Calculated properties

| compound | space group | case | functional | remark | E_em^vert (e⁻ capture, initial q = 0) [eV] | vertical photoionisation energy for electron release from charge state -1 [eV] | E_em^vert (h⁺ capture, initial q = -1) [eV] | vertical optical ionization energy, hole to the valence band, initial charge state 0 [eV] |
|---|---|---|---|---|---|---|---|---|
| Si2N2O | Cmc21 | Fe on Si's site, net spin 4 μB at charge 0 and 5 μB at charge -1 | r²SCAN | such energies were too low in their lab check | 3.78 | 5.24 | 0.38 | 1.85 |